We ran r2SCAN+rVV10 on (cyclopentadienyl)trimethoxohafnium adsorbed on amorphous SiO2 with 4.1 OH/nm² (simulation cell cross-section 1.45 nm²) (remark: one patch of a glass that a learned potential made; the slab has a lower form) and found that its supercell dipole moment change due to adsorption, positive when the positive end points to the vacuum is 0.44 e Å, its ZPVE contribution to the adsorption energy is 0.10 eV and its adsorption entropy from harmonic vibrational frequencies at 250 °C and 1 bar is -273 J/(mol K).
We ran r2SCAN+rVV10 on methanethiol adsorbed on bare W(110) (1.13 nm² cell) and found that its supercell dipole moment change due to adsorption, positive when the positive end points to the vacuum is 0.56 e Å, its adsorption-induced change in work function, ΔW is -0.91 eV, its ZPVE contribution to the adsorption energy is 0.06 eV and its adsorption entropy from harmonic vibrational frequencies at 250 °C and 1 bar is -174 J/(mol K).
When N,N-dimethylaniline adsorbed on a-Si3N4 slab terminated by NH2 (4.3 nm⁻²) and NH (4.3 nm⁻²) (simulation cell cross-section 1.16 nm²) is calculated with r2SCAN+rVV10 (remark: one patch of a glass that a learned potential made; the reference surface relaxed to a lower form; the slab has a lower form), the supercell dipole moment change due to adsorption, positive when the positive end points to the vacuum is -0.06 e Å, the ZPVE contribution to the adsorption energy is 0.03 eV and the adsorption entropy from harmonic vibrational frequencies at 250 °C and 1 bar is -179 J/(mol K).